First-principles data

Within RPBE//rev-vdW-DF2, CuCl adsorbed on Cu(111) (remark: the same calculation in rev-vdW-DF2 missed its lab check on binding energies) is found to have an adsorption free energy in the harmonic approximation at 200 °C and 10 Pa of -0.51 eV, an adsorption free energy in the harmonic approximation at 300 °C and 10 Pa of -0.28 eV and an adsorption free energy in the harmonic approximation at 400 °C and 10 Pa of -0.05 eV.
the amorphous phase of W45B30N25 (melt-quenched) was studied in DFT (PBEsol) (remark: some light atoms bonded to each other; a learned potential made the glass), where its d_min(N–N) equals 2.33 Å, its shortest N–B distance equals 1.41 Å, its shortest N–W distance equals 1.86 Å, its d_min(B–B) equals 1.62 Å, its shortest B–W distance equals 2.06 Å and its d_min(W–W) equals 2.50 Å.
a freestanding (101)-oriented rutile SnO2 (P42/mnm) film 5 cation layers thick (bare) was studied in r2SCAN+rVV10 (remark: not checked against measurements), where its average Bader charge per cation in cation layer 1 from each surface, both sides averaged equals 2.47 e, its average Bader charge per cation in cation layer 2 from each surface, both sides averaged equals 2.60 e and its average Bader charge per cation in cation layer 3 from each surface, both sides averaged equals 2.60 e.
The reaction C2H3O2* + H2O → AcOH + OH* at a full inhibitor layer of acetic acid (bound by AcOH + OH* → C2H3O2* + H2O; 5.4 per nm²) on amorphous Al2O3 with 7.2 OH per nm² (1.11 nm² cell) was studied in ωB97M-V//r2SCAN+rVV10 (remark: r2SCAN+rVV10 missed its lab check on layers' densities and losses; one patch of a glass that a learned potential made; the slab has a lower form), where its final-state energy with products adsorbed, relative to reactants at infinite separation equals 0.39 eV, its net reaction energy with reactants and products at infinite separation equals 1.23 eV and its desorption energy E_des of the gas-phase product equals 0.84 eV.
Within r2SCAN ΔSCF on r2SCAN+rVV10 geometries, an O atom (in MoO2; bonded to Mo) of the adsorbed product of the step MoO2Cl* → MoO2* + Cl* (earlier: MoO2Cl2 dissociates at its bond to Cl) on Ru(0001) (clean surface) (coverage 0.99 per nm²) (remark: its lab check passed, but had no case like this; the product may have lower forms) is found to have an E_B(O 1s) (E_F = 0, calibrated to one experimental line) of 528.88 eV.
H_Si in NiSi2(111) (Si termination, depth 1.4 Å) (H sits at the side of the vacancy, whose formation is included) was studied in rev-vdW-DF2 (remark: this method missed its lab check on pure metals), where its substitution energy (H taken from gaseous ½ H2, Si returned to solid Si) equals 1.45 eV and its segregation energy E_seg with respect to the same type of site at a depth of 4.6 Å (negative if this site is favoured) equals 0.40 eV.
the reaction TiCpCl2* → TiCl2* + (Cp)* on Si-terminated C49-TiSi2(021) (axes a < c < b) was studied in harmonic transition-state theory on RPBE//rev-vdW-DF2 (remark: the surface itself rearranges; a much lower path may exist; DFT didn't follow the whole path), where its base-10 logarithm of the forward reaction rate constant in s⁻¹ at 200 °C equals -1.9, its base-10 logarithm of the forward reaction rate constant in s⁻¹ at 300 °C equals 0.8 and its base-10 logarithm of the forward reaction rate constant in s⁻¹ at 400 °C equals 2.7.
An N atom (bonded to 3 C, and to Ti of the surface) of intact adsorbed NEt3 on bare, unpassivated (100) TiN (coverage 0.86 per nm²) was studied in r2SCAN ΔSCF on r2SCAN+rVV10 geometries (remark: not checked against measurements), where its initial-state part of the N 1s shift (relative to N bonded to 3 C in gaseous NEt3, after adding the adsorbate-free surface's work function) equals 1.46 eV.
The reaction Si-O + H2O → Si-OH + H-O of one molecule with one Si-O bond in HfSiO4 glass (at one 1.61 Å bond picked as typical, with the attacked Si bonded to 4 O, and the leaving O to 1 Si and 2 Hf at angles of 96° and 159° to the bond) was studied in r2SCAN+rVV10 (remark: a learned potential made the glass; other bonds change too), where its ΔE_ZPE (free gas + empty glass → pre-reactive complex) equals 0.15 eV.
RuCp2 adsorbed on Si(100)-(2×1), with one Cl on each dimer atom (coverage 0.85 per nm², intact) was studied in RPBE-D3//r2SCAN+rVV10 (remark: not checked against measurements), where its adsorption energy, defined as E(adsorbate/surface) − E(surface) − E(free adsorbate) equals -0.47 eV.
Within B2GP-PLYP-D3(BJ)//ωB97X-D3(BJ), the OH⁻ + AsO(OH) fragmentation channel in DEA to gaseous AsO(OH)2 (remark: not checked against measurements) is found to have a minimum energy thermochemically required for the reaction at 0 K of -0.36 eV.
Within hybrid DFT (HSE06), wurtzite AlN alloyed with B and Gd at 12.5% and 12.5% of the cation sites, respectively (stress-free, one quasi-random Al36B6Gd6N48 cell) (remark: the same calculation in r2SCAN+rVV10 missed its lab check) is found to have a high-frequency relative permittivity ε_∞ perpendicular to c of 4.65 and an ε_∞ parallel to c of 4.74.
Within ωB97X-D3(BJ), the gas-phase abstraction SiH(CH3)3 + O → SiH(CH2)(CH3)2 + OH is found to have a distance between the newly bonded O and H atoms in the second product of 0.98 Å, a Mayer bond order of the new O-H bond in the second product of 0.99 and a Hirshfeld (stockholder) charge on the second product's O atom of -0.17 e.
Within DFT (PBEsol), Pca2₁ HfO2 with 3.12% Mg on cation sites, compensated by vacancies on 1.56% of O sites ((111) film at 0% biaxial strain, one quasi-random Hf31MgO63 cell, lowest unconstrained path found for polarization reversal in 32 formula units) (remark: not checked against measurements) is found to have a polarization reversal barrier of 38.0 meV per formula unit.
Within ωB97M-V//r2SCAN+rVV10, an inhibitor layer of butylphosphonic acid (bound by BuPO3H2 + OH* → PC4H10O3* + H2O) on amorphous WO3 with an OH density of 4.1 nm⁻², as a model of native W oxide (1.46 nm² cell) (remark: r2SCAN+rVV10 missed its lab check on layers' densities and losses; one patch of a glass that a learned potential made) is found to have a ΔE per molecule added, θ = 0 → 0.7 nm⁻² of -1.20 eV.
Within DFT (r2SCAN), near-interfacial V_O defect with one N atom added, a-Al2O3 on a-In3GaZn2O8 (0.4 Å into the amorphous Al2O3 from interface 2) (remark: one site in one model; includes a wider rearrangement of the stack; the same calculation in HSE06 missed its lab check) is found to have a thermodynamic transition level ε(+4/+2) relative to the valence band maximum of amorphous In3GaZn2O8 of 0.66 eV and a thermodynamic transition level ε(+2/-1) relative to the valence band maximum of amorphous In3GaZn2O8 of 0.85 eV.
An O atom (in C11H20O2; bonded to H and C; donating an H bond to O) of reacted 2,2,6,6-tetramethyl-3,5-heptanedione (enol) (turned into C12H23O2 (with CH3 from the slab, on Si)) on amorphous SiO2 with a surface Si-CH3 density of 4.1 nm⁻² (coverage 0.34 per nm²) was studied in HSE06 ΔSCF on r2SCAN+rVV10 geometries (remark: not checked against measurements; one small patch, and a learned potential made the glass; other products may be lower), where its core-level O 1s binding-energy shift (relative to O bonded to H and C in gaseous Hthd) equals -1.00 eV.
Within rev-vdW-DF2, the reaction AlH(hfac)* → Al(hfac)* + H* on Rh(111) (hfac: hexafluoroacetylacetonate) is found to have an Al-H bond length in the transition state (breaking bond) of 2.56 Å, a magnitude of the imaginary frequency at the transition state in the rigid-slab approximation of 348 cm⁻¹, a net QTAIM charge on the adsorbate in the transition state of 0.32 e and a ZPE correction to the forward barrier of -0.04 eV.
An O vacancy (charge +1; the missing O was bonded to 4 Zn; nearest metals Zn at 2.0 Å, Zn at 2.0 Å, Zn at 2.1 Å, Zn at 2.2 Å and Zn at 2.8 Å) in amorphous Ga-Zn oxide (Ga:Zn = 1:5) was studied in LAK on r2SCAN geometries (remark: not checked against measurements; a learned potential made the glass; it may ionize in a larger cell; this form is never the stable one in HSE06), where its RMS field spread σ_B of the whole In, Ga and H EPR hyperfine pattern about its center of gravity equals 2.4 mT, its square root of the second central moment of the full EPR spectrum due to In, Ga and H hyperfine interactions without the nucleus contributing most equals 1.0 mT and its unpaired-spin participation ratio relative to the cell size (about 150 atoms) equals 0.147.
The reaction Si-Si + H2O → Si-OH + H-Si of one molecule with one Si-Si bond in amorphous silicon nitride with excess silicon and 13 at.% incorporated H (SiN:H, simulated as Si52N56H16) (at one 2.5 Å bond picked as typical, with the attacked Si bonded to 3 N and 1 Si, and the leaving Si to 3 N and 1 Si at angles of 81°, 109° and 133° to the bond, in the product) was studied in r2SCAN+rVV10 (remark: the glass is a bond-switching model; the attacked bond doesn't fully break), where its distance d between the Si at the site of attack and the leaving Si equals 2.93 Å, its distance between the attacked Si and the O of the molecule equals 1.70 Å, its O(molecule)–H(transferred) distance equals 2.14 Å and its distance between the leaving Si and the transferred H equals 1.52 Å.
the Lu adatom on Al/Lu-terminated L12 Al3Lu(100) (ideal cut, lowest-energy termination) was studied in DFT (PBEsol) (remark: not checked against measurements), where its ΔE_f^eff vs. stoichiometric bulk at 300 °C equals 2.76 eV.
Within PBE0-D3(BJ)//ωB97X-D3(BJ), the gas-phase dissociative electron attachment e⁻ + AlH(NEtMe) → Al(NEtMe) + H⁻ (remark: not checked against measurements) is found to have a minimum energy thermochemically required for the reaction at 0 K of 1.21 eV.
the reaction Al(N(CH3)2)2(acac)* → Al(N(CH3)2)2* + acac* on Al-terminated θ-CuAl2(001) (acac: acetylacetonate) was studied in optB88-vdW//rev-vdW-DF2 (remark: this method puts whole depositions too far uphill; the surface itself rearranges), where its energy of reaction with all species adsorbed separately equals -0.09 eV.
Within LAK on r2SCAN geometries, an In atom (with a share of the trapped electrons; neighbours O at 2.24, 2.24, 2.26 and 2.32 Å; nearest metal Zn at 2.72 Å; 2.08 Å from the defect) at an O vacancy (charge 0; the missing O was bonded to 3 In and 1 Zn; nearest metals Zn at 1.8 Å, In at 2.1 Å, In at 2.6 Å, In at 2.7 Å and Ga at 3.1 Å) in amorphous indium gallium zinc oxide with an atomic ratio of In:Ga:Zn = 4:2:3 (remark: such values missed their lab check, which had only other elements; a learned potential made the glass) is found to have an indium-115 quadrupolar coupling C_Q of -288 MHz and an asymmetry η_Q of the quadrupole coupling tensor of 0.42.